## hexagonal Nb2CSb in P63/mmc, no. 194, wavelength: 633, thickness: 10
r²SCAN, from the optical spectrum results
free-carrier plasma energy: 4.88 eV

## trigonal Sm2O2Se in P-3m1, no. 164
HSE06 results
remark: 4f levels left out
theoretical direct band gap: 3.53 eV

## monoclinic AgP8I in P21/m, no. 11
r²SCAN, averaged at 300 K results
mean hole effective mass mh*: 0.34 m0

## trigonal CdGeSb2Br4 in P3m1, no. 156
a calculation of effective masses (r²SCAN on HSE06+D3's structure, without spin-orbit coupling) results
effective hole mass mh* along the direction of smallest mass: 0.25 m0
splitting between the top two valence bands at the VBM: 0.00 eV
closest approach in energy of the next band to the lowest conduction band in the vicinity of the CBM: 0.70 eV
minimum splitting between the top two valence bands near the VBM: 0.00 eV

## NbP in P-6m2
r2SCAN results
net magnetic moment μ: 0.00 Bohr magnetons per atom

## monoclinic Cd5(BO3)3F in Cm, no. 8
at 0 K, r²SCAN results
maximum clamped Pockels coefficient r^S: 3.03 pm/V
maximum clamped electro-optic figure of merit n³r: 20.0 pm/V
max. n³r^S/ε (ε parallel to the field): 1.72 pm/V

## antifluorite Rb2Se in Fm-3m, no. 225
the Bethe-Salpeter equation (on r²SCAN's bands) results
S1 exciton binding energy (BSE): 0.574 eV
splitting between the lowest singlet and the lowest bright exciton: 0.000 meV
total oscillator strength of the first bright excitonic transition: 2.30 per nm³
lowest bright exciton oscillator strength for optimally polarised light: 2.3 per nm³

## Y2MgRh in Fm-3m
a learned potential, at 300 K with vibrations, on a structure that the potential relaxed and DFT didn't results
MLIP atomic volume at 300 K with phonon contributions: 22.70 A^3/atom

## C14 Laves phase ThTc2
r2SCAN results
average volume per atom: 19.3 A^3/atom

## Cu2CdSiS4 in Pmn21
a calculation of effective masses (r²SCAN on HSE06's structure, without spin-orbit coupling) results
mean hole effective mass mh*: 1.24 m0
electron effective mass for density of states calculations: 0.24 m0
lightest principal electron mass: 0.21 m0
heaviest principal electron mass: 0.30 m0
vertical energy gap from the conduction band edge to the next band up: 0.74 eV
hole DOS mass: 1.45 m0

## LaPaN2Se in P3m1
HSE06 results
theoretical direct band gap: 2.98 eV

## CaPt2P2 in I4/mmm
r2SCAN results
average volume per atom: 16.9 A^3/atom